Simulation summary

We ran PBE on chalcopyrite AgAlS2 and found that its mean electronic relative permittivity is 5.790 and its long-wavelength refractive index (mean over directions) is 2.406. As measured, it has a refractive index of 2.3 (chalcopyrite).

When the (110) surface of HoS (Fm-3m) (3.9 Å film) is calculated with PBEsol (remark: doubtful), the density of states within about 0.2 eV of the Fermi level is 8.918 states/eV per atom.